First-principles data

[LDA] tetragonal SrAgTeCl (P4/nmm, no. 129): conduction-band effective mass = 0.19 m_e